Simulation summary

TiTaAl6 (P4/mmm) by HISS → near-Fermi-level density of states (DOS, window half-width ≈ 0.2 eV) 0.214 states/eV per atom